FeIr3 (space group #123), +0.75% biaxial strain in the (001) plane by r2SCAN -> mean density of states in a window of roughly ±0.4 eV centred on E_F 0.924 states/eV per atom, frequency of the highest optical mode at Γ in the computed cell 220.9 cm^-1, highest spin magnetic moment among all atomic sites 3.233 μ_B, strain-induced change in total energy 2.094 meV/atom, direction-averaged in-plane stress σ_ip (positive for tension) 3.191 GPa